Formula, Case, Theory, Remark, Ga 1s XPS binding energy shift (initial-state approximation) referenced to the mean of all Ga sites in the defect-free film [eV], Initial-state gallium 1s core-electron binding energy minus that of the same atom without the defect [eV]
glassy InGaZnO4, "Ga atom (bonded to 5 O; 3.98 Å from the defect) at interstitial H (charge -1; as H on metal; nearest metals Zn at 1.6 Å, In at 1.9 Å, Zn at 2.6 Å, Ga at 3.0 Å and In at 3.3 Å)", DFT (r2SCAN), "not checked against measurements; a learned potential made the glass; usually not the lowest form at this charge; without the cell's charged background, about 0.2 eV higher per unit of positive charge; with the core hole its sign may differ", -0.18, 0.14
glassy Ga2O3, "Ga atom (bonded to 4 O; 3.99 Å from the defect) at interstitial H (charge -1; as a hydroxyl; nearest metals Ga at 2.4 Å, Ga at 2.4 Å, Ga at 2.5 Å, Ga at 2.8 Å and Ga at 3.2 Å)", DFT (r2SCAN), "not checked against measurements; a learned potential made the glass; metals trap two of the electrons, and in HSE06 such forms are almost never as stable as charge +1; includes a lasting rearrangement of the glass; without the cell's charged background, about 0.2 eV higher per unit of positive charge; with the core hole its sign may differ", -0.01, 0.07